| Crystal | Symmetry | Theory | Volume [Å^3/atom] |
|---|---|---|---|
| B20 RuGe | P2$_1$3 | DFT (PBEsol) | 14.1 |